DFT results

## tetragonal InTi2ScC (P4/mmm, No. 123)
DFT-LDA results
volume: 15 Å³/atom

## trigonal Ga2Ag2LaSr (P-3m1, No. 164), under uniaxial strain of +2.4% in the [11-20] direction, other dimensions fixed
HSE06 hybrid DFT results
remark: doubtful: it relaxed to a cell whose proportions differ from the given one's by over 8%
computed band gap: 0.0 eV

## HfPS (P4/nmm)
optB86b-vdW results
bulk modulus: 131 GPa

## Ti2NbCu6 (P6/mmm)
DFT (PBEsol) results
density of states within about 0.2 eV of the Fermi level: 0.528 states/eV per atom
shear modulus (Hill average): 74.05 GPa
Young's modulus (Hill average): 193.4 GPa
elastic constant C11: 297.3 GPa
elastic constant C12: 121.7 GPa
elastic constant C13: 89.29 GPa

## B3 BeS, -1% (110) biaxial strain
PET-MAD-S 1.6 (machine-learned potential) results
remark: without LO-TO splitting
highest zone-center phonon frequency: 587 cm-1

## CrB-type WB
r2SCAN meta-GGA results
transverse speed of sound in a polycrystal: 3.657 km/s
elastic Debye temperature: 554.7 K
measured: WB (I41/amd): Debye temperature 391 K (calorimetric, low-temperature specific heat)

## orthorhombic GaIn5As6 (C222, No. 21)
r2SCAN meta-GGA results
volume: 27 Å³/atom

## tetragonal Ag3RuSc4 (P4/mmm, No. 123)
r2SCAN meta-GGA results
computed band gap: 0.0 eV

## trigonal FeV2 (P-3m1, No. 164), at the lattice parameters of V2Ru
r2SCAN meta-GGA results
remark: without LO-TO splitting
highest zone-center phonon frequency: 272 cm-1

## rhombohedral TaLaAs2 (R-3m, No. 166)
rev-vdW-DF2 results
volume: 23 Å³/atom

## tetragonal InNiCoHf (I-4m2, No. 119)
HSE06 hybrid DFT results
computed band gap: 0.0 eV

## rhombohedral H4SnNI3 (R3, No. 146)
HSE06 hybrid DFT results
computed band gap: 2.4 eV

## tetragonal ordered Sn0.5Ge3.5C (I-4m2, No. 119)
r²SCAN+D3(BJ) results
formation energy: 0.5 eV/atom

## rhombohedral Al4Ba3O9 (R-3m, No. 166)
DFT (PBEsol) results
static dielectric constant: 17

## monoclinic HgSn2Pb2S5 (Cm, No. 8)
HSE06 hybrid DFT results
computed band gap: 1.0 eV

## cubic CaGeF6 (Fm-3m, No. 225)
DFT (PBEsol) results
remark: without LO-TO splitting
highest zone-center phonon frequency: 651 cm-1